DFT results

At the PBEsol level, the (100) surface of orthorhombic Cd$_{5}$S$_{2}$Se$_{3}$ (Imm2, no. 44) (t$_{film}$ = 6.3 Å) shows a surface formation energy of 0.40 J/m2.

According to HSE06, the (100) surface of orthorhombic Sn$_{2}$HfGeO$_{8}$ (Cmmm, no. 65) (t$_{film}$ = 9.9 Å) has a surface formation energy of 1.16 J/m2.

According to r2SCAN+SOC, the (100) surface of tetragonal W$_{4}$Nb$_{5}$ (I4/mmm, no. 139) (t$_{film}$ = 9.7 Å) (remark: doubtful: it includes the strain energy of another functional's geometry) has a surface formation energy of 3.80 J/m2.

At the HSE06 level, the (010) surface of monoclinic ZrY$_{5}$Sb$_{6}$ (C2/m, no. 12) (t$_{film}$ = 6.4 Å) (remark: doubtful: it includes the strain energy of another functional's geometry) shows a surface formation energy of 1.17 J/m2.

According to r2SCAN+rVV10, the (101) surface of tetragonal ZnPt$_{4}$Sc$_{5}$ (P4/mmm, no. 123) (t$_{film}$ = 13.0 Å) has a surface formation energy of 2.11 J/m2.

According to PET-MAD-S 1.6 (machine-learned potential), the (11-20) surface of trigonal Bi$_{2}$AcLi$_{3}$ (P-3m1, no. 164) (t$_{film}$ = 7.1 Å) has a surface formation energy of 0.67 J/m2.

At the PBEsol level, the (10-10) surface of trigonal Ga$_{2}$Ni$_{2}$YMg (P-3m1, no. 164) (t$_{film}$ = 3.6 Å) shows a surface formation energy of 1.79 J/m2.

According to r2SCAN, the (010) surface of Mn2Co3Al (Cmmm) (11.9 Å film) has a surface formation energy of 2.73 J/m2.

At the HSE06 level, the (110) surface of cubic InCuAgHf (F-43m, no. 216) (t$_{film}$ = 13.8 Å) (remark: doubtful: it includes the strain energy of another functional's geometry) shows a surface formation energy of 1.27 J/m2.

According to LDA, the (110) surface of tetragonal Sc$_{3}$BC$_{3}$ (P4/mmm, no. 123) (t$_{film}$ = 7.0 Å) (remark: doubtful: it includes the strain energy of another functional's geometry) has a surface formation energy of 1.51 J/m2.

At the LDA level, the (001) surface of monoclinic CdPbOCl$_{2}$ (P2$_{1}$/c, no. 14) (t$_{film}$ = 8.9 Å) (remark: doubtful: it includes the strain energy of another functional's geometry) shows a surface formation energy of 0.59 J/m2.

At the r2SCAN level, the (111) surface of vacancy-ordered double perovskite K2TiCl6 (Fm-3m) (11.2 Å film) shows a surface formation energy of 0.08 J/m2.

According to MACE-MPA-0 (machine-learned potential), the (110) surface of tetragonal ZnRu$_{2}$W (P4/mmm, no. 123) (t$_{film}$ = 6.5 Å) has a surface formation energy of 2.22 J/m2.

At the OFR2 level, the (0001) surface of Ti2Pt3Zn2 (R-3m) (13.2 Å film) (remark: doubtful: it includes the strain energy of another functional's geometry) shows a surface formation energy of 0.98 J/m2.

At the HSE06 level, the (10-10) surface of hexagonal Zn$_{2}$IrY$_{3}$Mg$_{3}$ (P-62m, no. 189) (t$_{film}$ = 12.3 Å) (remark: doubtful: it includes the strain energy of another functional's geometry) shows a surface formation energy of 1.09 J/m2.

At the r2SCAN+rVV10 level, the (311) surface of fluorite CaF$_{2}$ (t$_{film}$ = 11.5 Å) shows a surface formation energy of 1.26 J/m2. Experimentally, CaF2 (fluorite, Fm-3m) has a surface energy of 0.45 J/m² (controlled cleavage).

At the PBEsol level, the (010) surface of orthorhombic VWO$_{4}$ (Pbcn, no. 60) (t$_{film}$ = 5.5 Å) (remark: not the ground state) shows a surface formation energy of 1.46 J/m2.

According to HSE06, the (100) surface of orthorhombic Y$_{2}$Ge$_{5}$ (Pmmn, no. 59) (t$_{film}$ = 9.7 Å) (remark: doubtful: it includes the strain energy of another functional's geometry) has a surface formation energy of 1.04 J/m2.

At the PBEsol level, the (010) surface of Bi3TeSe3 (P21/m) (10.1 Å film) shows a surface formation energy of 0.31 J/m2.

At the PBEsol level, the (001) surface of layered perovskite NiK$_{2}$F$_{4}$ (t$_{film}$ = 6.5 Å) (remark: not the ground state) shows a surface formation energy of 0.19 J/m2.

At the HSE06 level, the (100) surface of tetragonal SnNi$_{2}$Ti$_{2}$ (P4$_{2}$/mnm, no. 136) (t$_{film}$ = 13.5 Å) (remark: doubtful: it includes the strain energy of another functional's geometry) shows a surface formation energy of 2.07 J/m2.

At the MACE-MPA-0 (machine-learned potential) level, the (110) surface of cubic AlFeMnMo (F-43m, no. 216) (t$_{film}$ = 6.1 Å) shows a surface formation energy of 2.19 J/m2.

According to PET-OMat-S (machine-learned potential), the (10-10) surface of Zr3IrGa5 (P-62m) (5.7 Å film) has a surface formation energy of 1.42 J/m2.

At the PBEsol level, the (311) surface of purple plague (Al$_{2}$Au) (Fm-3m, no. 225) (t$_{film}$ = 9.1 Å) shows a surface formation energy of 1.64 J/m2.

At the r2SCAN level, the (010) surface of orthorhombic MoTaSi (Ima2, no. 46) (t$_{film}$ = 6.0 Å) shows a surface formation energy of 3.10 J/m2.

At the rev-vdW-DF2 level, the (0001) surface of trigonal PtIr$_{2}$ (P-3m1, no. 164) (t$_{film}$ = 13.4 Å) (remark: doubtful: it includes the strain energy of another functional's geometry) shows a surface formation energy of 2.95 J/m2.

At the r2SCAN level, the (010) surface of monoclinic NiNb$_{2}$As (P2$_{1}$/m, no. 11) (t$_{film}$ = 5.4 Å) shows a surface formation energy of 2.31 J/m2.

According to HSE03, the (100) surface of tetragonal CuAuCaGe$_{2}$ (I-4m2, no. 119) (t$_{film}$ = 6.3 Å) (remark: doubtful: it includes the strain energy of another functional's geometry) has a surface formation energy of 0.95 J/m2.

At the HSE12s level, the (001) surface of orthorhombic Cu$_{2}$BaSe$_{2}$ (t$_{film}$ = 16.0 Å) (remark: doubtful: it includes the strain energy of another functional's geometry) shows a surface formation energy of 0.68 J/m2.

At the MACE-MPA-0 (machine-learned potential) level, the (11-20) surface of rhombohedral AlPrH$_{6}$ (R-3m, no. 166) (t$_{film}$ = 15.7 Å) shows a surface formation energy of 0.39 J/m2.

At the PBEsol level, the (100) surface of tetragonal VMgGe (P4/nmm, no. 129) (t$_{film}$ = 5.7 Å) shows a surface formation energy of 1.66 J/m2.

According to r2SCAN, the (010) surface of LaCrOSe2 (C2/m) (5.8 Å film) has a surface formation energy of 1.02 J/m2.